DFT results

With r2SCAN+rVV10, we obtain for 1T-NbTe2 an enthalpy of formation of -0.51 eV atom⁻¹.
Calculations on fergusonite NbLuO4 with r2SCAN meta-GGA yield an enthalpy of formation of -3.43 eV atom⁻¹.
With r2SCAN meta-GGA, we obtain for Ta2Se3 (P21/m) an enthalpy of formation of -0.85 eV atom⁻¹.
Calculations on Sn2O3 (R-3) with r2SCAN+rVV10 yield an enthalpy of formation of -1.67 eV atom⁻¹.
Calculations on calcium gadolinium oxide (CaGd2O4) (Fd-3m, cubic) with r2SCAN meta-GGA yield an enthalpy of formation of -3.50 eV atom⁻¹.
With r2SCAN meta-GGA, we obtain for marcasite-type OsP2 (Pnnm) an enthalpy of formation of -0.61 eV atom⁻¹. In the lab, OsP2 (Pnnm) shows a formation enthalpy of -33 kcal/mol, or -0.477 eV/atom (298 K).
With r2SCAN meta-GGA, we obtain for Y2Si4CN6 (P2_1/c, monoclinic) an enthalpy of formation of -1.41 eV atom⁻¹.
With r2SCAN meta-GGA, we obtain for ZnSc2O4 (Fd-3m) an enthalpy of formation of -3.18 eV atom⁻¹.